Calculated properties

Formula & Theory & Result \\
\hline
Ru Σ7(0001) twist GB with O_i at site 1 and S_Ru at the loose site & r²SCAN (VASP, on a learned potential's structure, cutoff ev: 450, mesh ang: 32, semicore: True) & segregation energy per point defect -1.66 eV; specific grain-boundary energy 0.0300 J m-2 \\
a (10-12) grain boundary in Ru with O for its roomy atom & r²SCAN & segregation energy per point defect -0.29 eV; specific grain-boundary energy 0.73 J m-2; excess volume per unit area 1.02 Å \\
Σ11(332) grain boundary in Ir with substitutional Cl at both the loose and tight sites & r²SCAN (our DFT code, on a learned potential's structure, mesh ang: 24, spin orbit: True) & segregation energy per point defect -2.63 eV \\
Σ27(115) copper grain boundary with oxygen occupying interstice 1 & HSE06 (our DFT code, on a learned potential's structure, coarse mesh) & segregation energy per point defect -0.79 eV \\